- orthorhombic Rb$_{2}$PdSSe(100) in Imm2, 5.6 Å thick film: r2SCAN+rVV10 work function φ 3.03 eV
- monoclinic K$_{2}$Li$_{2}$ThS$_{4}$(010) in C2/m, 6.2 Å thick film: r²SCAN E$_{surf}$ 0.76 J/m^2
- Mn7P4 in P-6m2, neutral C interstitial, 33-atom cell: PBEsol maximum displacement of a host atom from its unrelaxed position 0.508 angstrom
- cubic LiTiRhPb in F$\bar{4}$3m: PBEsol photon energy at which the absorption coefficient reaches 10 μm⁻¹ 1.374 eV, reflectance R at λ = 589 nm 60.10 %, refractive index at 589 nm 3.908, absorption index k at 589 nm 3.884, refractive index at 193 nm 1.290, absorption index k at 193 nm 2.155
- cubic BaBi$_{3}$(111) in Pm$\bar{3}$m, 5.8 Å thick film: HSE06 calculated energy gap 0.00 eV
- tetragonal YNbO4 in I41/a, (001) surface, 10.9 Å film: HSE06 conduction band minimum below the vacuum level 2.95 eV
- trigonal GaBP$_{2}$ in P3m1, zinc on the boron site (site 2 of 2), 1 out of 8: PBEsol substitutional energy 0.07 eV
- tetragonal Nb$_{2}$Ni$_{2}$GeSi in P4mm, tantalum on the niobium site (next to 4 Ge, 4 Nb, 4 Ni and 1 Si), 1 out of 8: WC density of electronic states g(E) within roughly 0.4 eV on either side of the Fermi level 0.701 states/eV per atom
- monoclinic RhAsP(001) in P2$_{1}$, 13.7 Å thick film: HSE12 calculated energy gap 0.00 eV
- Fe3PtNi2 in Pmma: MACE-MPA-0 (machine-learned potential) isotropic shear modulus μ (Hill approximation) 79.41 GPa, modulus of elasticity (Hill average) 208.4 GPa, Hill-averaged Poisson ratio 0.312, longitudinal wave velocity of the polycrystalline aggregate 5.197 km s⁻¹, polycrystalline shear wave velocity 2.717 km s⁻¹, Debye temperature from elastic constants 391.5 K
- TaIrSi in Pnma, Sb substituting for Si, 1 in 8: SevenNet-l3i5 (machine-learned potential) substitutional energy 2.46 eV
- Zr3FeN in Cmcm: r²SCAN lattice constant a 3.265 angstrom, length of lattice vector b 11.24 angstrom, c-axis lattice parameter 8.751 angstrom, density ρ 7.107 g cm⁻³, average nearest-neighbor distance ⟨d$_{NN}$⟩ 2.355 angstrom, shortest nearest-neighbor distance 2.291 angstrom
- D019 Mg$_{3}$Y in P6$_{3}$/mmc: LDA density of electronic states g(E) within roughly 0.4 eV on either side of the Fermi level 0.792 states/eV per atom
- TlAsTe2 in R3m, neutral As-on-Te antisite (site 2 of 2), 28-atom cell, from the pure elements: r²SCAN defect formation energy 0.73 eV
- monoclinic LaY$_{2}$Ni$_{4}$Zn$_{2}$(010) in C2/m, 8.2 Å thick film: HSEsol (remark: doubtful: it includes the strain energy of another functional's geometry) E$_{surf}$ 1.49 J/m^2
- tetragonal MnAl in P4/mmm, bismuth on the manganese site, 25% Bi substitution: PBEsol+DMFT largest paramagnetic-state d-shell local moment at long times 2.775 Bohr magnetons, max. instantaneous d moment 3.131 Bohr magnetons
- rhombohedral TiPd$_{4}$Al$_{3}$(11$\bar{2}$0) in R$\bar{3}$m, 10.9 Å thick film: WC density of electronic states g(E) within roughly 0.2 eV on either side of the Fermi level 0.606 states/eV per atom
- tetragonal Sr$_{2}$FeAlO$_{6}$ in P4/mmm, neutral strontium vacancy defect, 40-atom supercell, referenced to the pure elements: PBEsol defect formation energy 8.94 eV
- hexagonal Pt$_{2}$Zn$_{3}$Sn$_{2}$ in P6$_{3}$/mmc: r²SCAN density of electronic states g(E) within roughly 0.4 eV on either side of the Fermi level 0.260 states/eV per atom
- monoclinic Y$_{2}$InAlN$_{4}$ in Pm, neutral aluminum vacancy defect, 32-atom supercell: r²SCAN total magnetic moment per cell 3 Bohr magnetons, maximum local spin moment 0.621 Bohr magnetons
- monoclinic Ca$_{2}$Ni$_{3}$O$_{8}$(110) in C2/m, 10.0 Å thick film: PBEsol calculated lowest direct band-gap energy E$_{dir}$ 0.168 eV
- monoclinic Rb$_{2}$Ag$_{4}$S$_{3}$ in C2/m, lead on the silver site (8-fold site), 12.5% Pb substitution: PBEsol+D3 (remark: doubtful) total magnetic moment per cell 0.000 Bohr magnetons, maximum local spin moment 0.000 Bohr magnetons
- Ti3Si5C8 in R3m, Ge substituting for Si (site 1 of 5), 20% Ge: r²SCAN calculated widest gap in the density of states around E$_{F}$ 1.085 eV, calculated energy separation between the highest filled and lowest empty states 1.085 eV
- monoclinic Sc$_{4}$Se$_{3}$Te$_{3}$ in C2/m: r2SCAN+D3(BJ) (remark: doubtful) m$_{e}$* 0.60 m_0